Task: estimate the HSE12 result for a (010) slab of Al$_3$BNP$_3$ (space group Cm) (d$_{slab}$ = 8.7 Å).
Answer: theoretical band gap 1.7 eV

Task: estimate the HSE06 result for Cd$_3$BeTeSe$_3$ (space group R3m).
Answer: theoretical band gap 1.9 eV

Q: What does r2SCAN give for a (110) slab of AlFe$_5$Si$_4$ (space group P4/mmm) (d$_{slab}$ = 7.8 Å)?
A: The theoretical band gap is 0.0 eV.

Task: estimate the LDA result for the (010) surface of SrBiO2Br (space group P21/m) (10.6 Å film).
Answer: theoretical band gap 3.1 eV

Task: estimate the vdW-DF-C09 result for ZrHfSc$_6$Mg$_4$ (space group I4/mmm).
Answer: theoretical band gap 0.0 eV

Q: What does LDA give for In$_2$CoSc$_3$ (space group P4/mmm)?
A: The theoretical band gap is 0.0 eV.

Task: estimate the HSE06 result for a (11$\bar{2}$0) slab of AgAu$_2$RhSc$_4$ (space group R$\bar{3}$m) (d$_{slab}$ = 7.1 Å).
Answer: theoretical band gap 0.0 eV

Q: What does HSE06 give for Al$_2$In$_3$P$_2$As$_3$ (space group Cm)?
A: The theoretical band gap is 1.4 eV.

Q: What does HSE12s give for a (10-11) film of CoNi2Al2 (about 9 Å thick (on the ordered crystal's own axes), with Cu for the outermost Al)?
A: The theoretical band gap is 0.0 eV.

Q: What does PBEsol give for a (10$\bar{1}$0) slab of Pt$_2$YGe (space group P6$_3$/mmc) (d$_{slab}$ = 15.0 Å)?
A: The theoretical band gap is 0.0 eV.

Task: estimate the PBEsol0 result for ZnGeO$_3$ (space group Ibam).
Answer: theoretical band gap 5.0 eV

Task: estimate the r2SCAN result for a (100) slab of ZnPtRhTi (space group I$\bar{4}$m2) (d$_{slab}$ = 4.0 Å).
Answer: theoretical band gap 0.0 eV